[r²SCAN] CaMgPtSn [Amm2]: average Bader charge of Ca = 1.38 e, average Bader charge of Mg = 1.46 e, average Bader charge of Pt = -2.37 e, average Bader charge of Sn = -0.46 e